Calculated properties

Zr2Ni2GaBi(001) surface (space group I-42d), top layer 2 Ni, then Zr, from the bulk band edges; HSE06; conduction band minimum below the vacuum level: 3.71 eV
FeMo2S4(20-1) surface (space group C2/c), top layer a half layer of S, then Mo, Mo, a half layer of S, a half layer of S, 2 S and 2 S, from the bulk band edges; HSE06; conduction band minimum below the vacuum level: 4.17 eV
W3MoSe8(0001) surface (space group P-6m2), top layer Se, then W, Se, Se and Mo, from the bulk band edges; HSE06; conduction band minimum below the vacuum level: 3.78 eV
Ca2CuF8(110) surface (space group C2/m), top layer F, then Ca, from the bulk band edges; r²SCAN (remark: The electron affinity lies outside the usual range, so it may be wrong); conduction band minimum below the vacuum level: 7.14 eV
In3AlN4(010) surface (space group Cm), top layer In3AlN4, then In3AlN4, from the bulk band edges; HSE06; conduction band minimum below the vacuum level: 4.35 eV
SrTi(BO3)2(10-14) surface (space group R-3), top layer O, then O and B, from the bulk band edges; HSE06; conduction band minimum below the vacuum level: 3.09 eV
Sr4BiPO(100) surface (space group I4mm), top layer Sr4BiPO, then Sr4BiPO, from the bulk band edges; HSE06; conduction band minimum below the vacuum level: 1.87 eV
Cu2ZnGeTeS3(20-1) surface (space group Cm), top layer Ge, then 2 S, from the bulk band edges; r²SCAN; conduction band minimum below the vacuum level: 4.87 eV
Ba4HfTi3O12(110) surface (space group I4mm), top layer a half layer of O, then Ba2Ti2O2, from the bulk band edges; HSE06; conduction band minimum below the vacuum level: 3.19 eV
Sr3Fe2O5(101) surface (space group Immm), top layer a half layer of O, then FeO, O and Sr, from the bulk band edges; HSE06; conduction band minimum below the vacuum level: 2.56 eV
Ca2MgMoO6(10-1) surface (space group P2_1/c), top layer O, then O and O, from the bulk band edges; HSE06; conduction band minimum below the vacuum level: 3.83 eV
Cu2Al2Te3Se(110) surface (space group C2), top layer Cu, then Te and Cu, from the bulk band edges; r2SCAN+rVV10; conduction band minimum below the vacuum level: 3.53 eV
PbS(100) surface (space group Pnma), top layer S, then Pb, from the bulk band edges; r2SCAN+rVV10; conduction band minimum below the vacuum level: 3.66 eV [experimental value: PbS (Fm-3m): electron affinity 4.6 eV (300 K)]
Ba3LaIrO6(10-11) surface (space group R-3c), top layer a half layer of Ir, then O, from the bulk band edges; r²SCAN; conduction band minimum below the vacuum level: 1.37 eV
Ca3ZnO4 (space group P4/mmm), (111) surface, ending in half a plane of CaO over CaO and ZnO, from the bulk band edges; HSE06; conduction band minimum below the vacuum level: 0.90 eV
TbFe3(BO3)4(11-23) surface (space group R32), top layer a half layer of O, then a half layer of Fe, B, 2 O, 2 O (out of 3 O), a half layer of B, Fe, 2 O, 2 O, B (out of BO) and 2 Fe, from the bulk band edges; r2SCAN+U (remark: 4f levels left out); conduction band minimum below the vacuum level: 4.54 eV
Ge5Te4S(010) surface (space group Imm2), top layer GeTe, then GeTe, from the bulk band edges; HSE06; conduction band minimum below the vacuum level: 3.87 eV
AgTa2F12 (space group P-1), (100) surface, ending in F over 2 F, from the bulk band edges; r2SCAN+rVV10; conduction band minimum below the vacuum level: 8.32 eV
HgZn3S4(110) surface (space group Pmn2_1), top layer S, then Zn and S, from the bulk band edges; HSE06; conduction band minimum below the vacuum level: 4.10 eV
Na3La9O3(BO3)8 (space group P-62m), (10-10) surface, ending in half a plane of O over 2 La, from the bulk band edges; HSE06; conduction band minimum below the vacuum level: 1.23 eV
β-BaB4O7(101) surface, top layer B2O3, then BaO2, from the bulk band edges; r²SCAN; conduction band minimum below the vacuum level: -0.85 eV
Bi3TaO7 (space group C2221), (010) surface, ending in O (out of 4 O) over 2 Bi, 3 O (out of 4 O) and 2 O, from the bulk band edges; HSE06; conduction band minimum below the vacuum level: 2.11 eV
Cs2TlBr5(101) surface (space group Pnma), top layer CsTlBr, then Br, from the bulk band edges; r2SCAN+rVV10; conduction band minimum below the vacuum level: 4.68 eV
Sr3MgGe2(121) surface (space group Ibam), top layer Sr, then Sr, from the bulk band edges; HSE06; conduction band minimum below the vacuum level: 1.46 eV